DFT results

La₃AuZn₂, (110) thin film, ~8 Å thick, outermost Au replaced by Cu by PBEsol => work function 3.08 eV
L12 VIr₃ by SOGGA => N(E) within ~0.4 eV of EF 0.640 states/eV per atom
Cs₃K₃H₄F₂ (C2) by SCAN+rVV10 (remark: doubtful: the cell and its end members may not have kept one structure) => mixing energy relative to K₃H₂F and Cs₃H₂F in the Immm structure 24.68 meV atom⁻¹
ZrTa₂ (P6₃/mmc) by r2SCAN => volume per atom 20.0 Å^3/atom
AuSb₂F₁₂ (P1̄), neutral Hᵢ center, 30-site supercell, all Δμ = 0 relative to the elemental phases by HSE06+D3(BJ) (remark: doubtful: it includes the strain energy of another functional's geometry) => E_f -1.93 eV
SrMg₅In₆ (Cmmm), (010) facet, film thickness 21.2 Å by HSE06 (remark: doubtful: it includes the strain energy of another functional's geometry) => surface formation energy 0.71 J/m^2
Ti₃MoN₂ (C2/m) by r2SCAN => volume per atom 12.3 Å^3/atom
Ba2PdAg3Sb4 (P-4m2), neutral Ba vacancy, 30-atom cell, from the pure elements by PBEsol => E_f 3.88 eV
sphalerite ZnSe, Ag_Zn center, 1 out of 16 by WC => calculated largest gap near EF 0.952 eV, calculated HOMO-LUMO energy gap ΔEHL 0.000 eV [measured: undoped ZnSe (cubic, F-43m): band gap = 2.67 eV (300 K)]
Cs₃TlCd₂Ti₂O₈ (P4̄) by MACE-MPA-0 (machine-learned potential) => volume per atom 20.8 Å^3/atom
Hf₂WIrO₈ (Cmm2), (100) facet, film thickness 10.2 Å by r2SCAN => N(E) within ~0.2 eV of EF 0.392 states/eV per atom
PtPdSe₄ (C2/m) by r2SCAN+SOC => N(E) within ~0.2 eV of EF 0.301 states/eV per atom